RbMgBiCl6 (space group P312, No. 149) / r2SCAN / theoretical band gap 4.41 eV